At the GGA-PBEsol level, ScSi₂NbO₈ [I4̄m2, #119] shows a mean electron mass of 1.87 electron masses.